DFT results

Crystal & Method & Remark & Result & expt. \\
\hline
Al$_{0.5}$Ga$_{0.5}$Sb/InAs interface (substrate: InAs(001)) & HSE06 + SOC & - & conduction band lineup (InAs measured from Al$_{0.5}$Ga$_{0.5}$Sb) -1.29 eV; valence band lineup (Al$_{0.5}$Ga$_{0.5}$Sb measured from InAs) 0.409 eV; theoretical band gap of Al$_{0.5}$Ga$_{0.5}$Sb 1.18 eV; theoretical band gap of InAs 0.300 eV & - \\
Al$_{0.9375}$Ga$_{0.0625}$As$_{0.3125}$Sb$_{0.6875}$/In$_{0.0625}$Al$_{0.9375}$As$_{0.0625}$Sb$_{0.9375}$ interface (substrate: GaSb(001)) & HSE06 + SOC & - & conduction band lineup (In$_{0.0625}$Al$_{0.9375}$As$_{0.0625}$Sb$_{0.9375}$ measured from Al$_{0.9375}$Ga$_{0.0625}$As$_{0.3125}$Sb$_{0.6875}$) 0.168 eV; valence band lineup (Al$_{0.9375}$Ga$_{0.0625}$As$_{0.3125}$Sb$_{0.6875}$ measured from In$_{0.0625}$Al$_{0.9375}$As$_{0.0625}$Sb$_{0.9375}$) -0.0945 eV; theoretical band gap of Al$_{0.9375}$Ga$_{0.0625}$As$_{0.3125}$Sb$_{0.6875}$ 1.36 eV; theoretical band gap of In$_{0.0625}$Al$_{0.9375}$As$_{0.0625}$Sb$_{0.9375}$ 1.43 eV & - \\
ZnO/Mg$_{0.1875}$Zn$_{0.8125}$O interface (substrate: GaN(0001)) & HSE06 + SOC & - & conduction band lineup (Mg$_{0.1875}$Zn$_{0.8125}$O measured from ZnO) 0.248 eV; theoretical band gap of ZnO 2.46 eV; theoretical band gap of Mg$_{0.1875}$Zn$_{0.8125}$O 2.84 eV & - \\
KNbO3/BaTiO3 on KNbO3(001) & a dielectric-dependent hybrid + SOC & this method failed a lab check: barrier for electrons & conduction band lineup (BaTiO$_{3}$ measured from KNbO$_{3}$) 0.438 eV & - \\
Ge/Si$_{0.59375}$Ge$_{0.40625}$ interface (substrate: Ge(001)) & HSE06 + SOC & - & conduction band lineup (Si$_{0.59375}$Ge$_{0.40625}$ measured from Ge) -0.432 eV; valence band lineup (Ge measured from Si$_{0.59375}$Ge$_{0.40625}$) 0.330 eV; theoretical band gap of Ge 0.716 eV; theoretical band gap of Si$_{0.59375}$Ge$_{0.40625}$ 0.614 eV & - \\
ZnSe/Ge interface (substrate: GaAs$_{0.6875}$P$_{0.3125}$(110)) & HSE06 + SOC & this method failed a lab check: barrier for electrons & conduction band lineup (Ge measured from ZnSe) -0.138 eV & the interface of Ge with ZnSe: conduction band offset 0.51 eV (in size, average value, amorphous and crystalline Ge, photoemission) \\
Sr$_{0.5}$Pb$_{0.5}$HfO$_{3}$/Ba$_{0.5}$Pb$_{0.5}$HfO$_{3}$ interface (substrate: BiIn$_{0.75}$Lu$_{0.25}$O$_{3}$(001)) & a dielectric-dependent hybrid + SOC & this method failed a lab check: barrier for electrons & conduction band lineup (Ba$_{0.5}$Pb$_{0.5}$HfO$_{3}$ measured from Sr$_{0.5}$Pb$_{0.5}$HfO$_{3}$) -0.186 eV & - \\
In$_{0.75}$Ga$_{0.25}$As/In$_{0.5}$Ga$_{0.5}$As$_{0.5}$P$_{0.5}$ interface (substrate: In$_{0.5}$Al$_{0.5}$As(001)) & HSE06 + SOC & - & conduction band lineup (In$_{0.5}$Ga$_{0.5}$As$_{0.5}$P$_{0.5}$ measured from In$_{0.75}$Ga$_{0.25}$As) 0.384 eV; valence band lineup (In$_{0.75}$Ga$_{0.25}$As measured from In$_{0.5}$Ga$_{0.5}$As$_{0.5}$P$_{0.5}$) 0.199 eV; theoretical band gap of In$_{0.75}$Ga$_{0.25}$As 0.450 eV; theoretical band gap of In$_{0.5}$Ga$_{0.5}$As$_{0.5}$P$_{0.5}$ 1.03 eV & - \\
In$_{0.3125}$Ga$_{0.6875}$P/In$_{0.0625}$Al$_{0.9375}$As$_{0.5}$P$_{0.5}$ interface (substrate: GaP(001)) & HSE06 + SOC & - & conduction band lineup (In$_{0.0625}$Al$_{0.9375}$As$_{0.5}$P$_{0.5}$ measured from In$_{0.3125}$Ga$_{0.6875}$P) -0.418 eV; valence band lineup (In$_{0.3125}$Ga$_{0.6875}$P measured from In$_{0.0625}$Al$_{0.9375}$As$_{0.5}$P$_{0.5}$) 0.255 eV; theoretical band gap of In$_{0.3125}$Ga$_{0.6875}$P 1.98 eV; theoretical band gap of In$_{0.0625}$Al$_{0.9375}$As$_{0.5}$P$_{0.5}$ 1.81 eV & - \\
Al$_{0.1875}$Ga$_{0.8125}$As/Al$_{0.6875}$Ga$_{0.3125}$As interface (substrate: GaAs(110)) & HSE06 + SOC & - & conduction band lineup (Al$_{0.6875}$Ga$_{0.3125}$As measured from Al$_{0.1875}$Ga$_{0.8125}$As) 0.137 eV; valence band lineup (Al$_{0.1875}$Ga$_{0.8125}$As measured from Al$_{0.6875}$Ga$_{0.3125}$As) 0.279 eV; theoretical band gap of Al$_{0.1875}$Ga$_{0.8125}$As 1.53 eV; theoretical band gap of Al$_{0.6875}$Ga$_{0.3125}$As 1.95 eV & - \\
Si/Si0.78125Ge0.1875Sn0.03125 on Si0.75Ge0.25(001) & HSE06 + SOC & - & conduction band lineup (Si$_{0.78125}$Ge$_{0.1875}$Sn$_{0.03125}$ measured from Si) 0.203 eV; valence band lineup (Si measured from Si$_{0.78125}$Ge$_{0.1875}$Sn$_{0.03125}$) -0.200 eV; theoretical band gap of Si 0.961 eV; theoretical band gap of Si$_{0.78125}$Ge$_{0.1875}$Sn$_{0.03125}$ 0.964 eV & - \\
Zn$_{0.375}$Cd$_{0.625}$Se/Hg$_{0.125}$Cd$_{0.6875}$Mg$_{0.1875}$S$_{0.25}$Se$_{0.625}$Te$_{0.125}$ interface (substrate: InP(001)) & HSE06 + SOC & - & conduction band lineup (Hg$_{0.125}$Cd$_{0.6875}$Mg$_{0.1875}$S$_{0.25}$Se$_{0.625}$Te$_{0.125}$ measured from Zn$_{0.375}$Cd$_{0.625}$Se) -0.166 eV; valence band lineup (Zn$_{0.375}$Cd$_{0.625}$Se measured from Hg$_{0.125}$Cd$_{0.6875}$Mg$_{0.1875}$S$_{0.25}$Se$_{0.625}$Te$_{0.125}$) -0.0942 eV; theoretical band gap of Zn$_{0.375}$Cd$_{0.625}$Se 1.62 eV; theoretical band gap of Hg$_{0.125}$Cd$_{0.6875}$Mg$_{0.1875}$S$_{0.25}$Se$_{0.625}$Te$_{0.125}$ 1.36 eV & - \\
Al0.1875Ga0.8125As0.75P0.25/In0.375Al0.25Ga0.375As on GaAs(001) & HSE06 + SOC & - & conduction band lineup (In$_{0.375}$Al$_{0.25}$Ga$_{0.375}$As measured from Al$_{0.1875}$Ga$_{0.8125}$As$_{0.75}$P$_{0.25}$) -0.346 eV; valence band lineup (Al$_{0.1875}$Ga$_{0.8125}$As$_{0.75}$P$_{0.25}$ measured from In$_{0.375}$Al$_{0.25}$Ga$_{0.375}$As) -0.183 eV; theoretical band gap of Al$_{0.1875}$Ga$_{0.8125}$As$_{0.75}$P$_{0.25}$ 1.73 eV; theoretical band gap of In$_{0.375}$Al$_{0.25}$Ga$_{0.375}$As 1.20 eV & - \\
ZnSe/MgS$_{0.875}$Te$_{0.125}$ interface (substrate: GaAs(001)) & HSE06 + SOC & - & conduction band lineup (MgS$_{0.875}$Te$_{0.125}$ measured from ZnSe) 0.499 eV; valence band lineup (ZnSe measured from MgS$_{0.875}$Te$_{0.125}$) 0.584 eV; theoretical band gap of ZnSe 2.32 eV; theoretical band gap of MgS$_{0.875}$Te$_{0.125}$ 3.40 eV & - \\
GaAs$_{0.75}$Sb$_{0.25}$/Al$_{0.25}$Ga$_{0.75}$As interface (substrate: GaAs$_{0.75}$P$_{0.25}$(001)) & HSE06 + SOC & - & conduction band lineup (Al$_{0.25}$Ga$_{0.75}$As measured from GaAs$_{0.75}$Sb$_{0.25}$) 0.154 eV; valence band lineup (GaAs$_{0.75}$Sb$_{0.25}$ measured from Al$_{0.25}$Ga$_{0.75}$As) 0.544 eV; theoretical band gap of GaAs$_{0.75}$Sb$_{0.25}$ 0.974 eV; theoretical band gap of Al$_{0.25}$Ga$_{0.75}$As 1.67 eV & - \\
β-Ga$_{2}$O$_{3}$/β-Al$_{0.75}$Ga$_{1.25}$O$_{3}$ interface (substrate: β-Al$_{0.75}$Ga$_{1.25}$O$_{3}$(−201)) & a dielectric-dependent hybrid + SOC & - & conduction band lineup (β-Al$_{0.75}$Ga$_{1.25}$O$_{3}$ measured from β-Ga$_{2}$O$_{3}$) 0.597 eV; theoretical band gap of β-Ga$_{2}$O$_{3}$ 5.21 eV; theoretical band gap of β-Al$_{0.75}$Ga$_{1.25}$O$_{3}$ 5.95 eV & - \\